{"formula": "HfZrNb2O8", "sg": "P2/m", "xc": "PET-OMAD-S (machine-learned potential)", "mean atomic volume [Å^3/atom]": 10.4}
{"formula": "Al3 La2 O9 Ti1", "sg": "Cmmm", "xc": "PBE", "enthalpy of formation [eV/atom]": -2.95}
{"formula": "As2 Br2 Na3 Sb1", "sg": "Fmm2", "xc": "PBEsol+D3(BJ)", "remark": "doubtful: it includes the strain energy of another functional's geometry", "enthalpy of formation [eV/atom]": -0.65}
{"formula": "hexagonal lanthanum oxide", "sg": "P-3m1", "case": "-3% biaxial strain parallel to (0001)", "xc": "PET-OMAD-S (machine-learned potential)", "remark": "doubtful: it relaxed to a cell whose proportions differ from the given one's by over 8%", "E_strain [meV atom⁻¹]": 10.92, "average in-plane normal stress (+ tensile, − compressive) [GPa]": -4.009}